Simulation summary

| formula | space group | method | result |
|---|---|---|---|
| Ti3Ta3N | Fd-3m | DFT-r2SCAN | theoretical band gap with SOC 0.00 eV |
| NaTlZrF<sub>6</sub> | P-31c | DFT-r2SCAN | number of electrons in occupied 6s states per Tl atom 1.9; centroid of the occupied Tl 6s PDOS (E<sub>VBM</sub> = 0) -1.25 eV; number of electrons in occupied 6p states per Tl atom 0.3; centroid of the occupied Tl 6p PDOS (E<sub>VBM</sub> = 0) -2.96 eV; number of electrons in occupied 4d states per Zr atom 1.5; centroid of the occupied Zr 4d PDOS (E<sub>VBM</sub> = 0) -3.64 eV |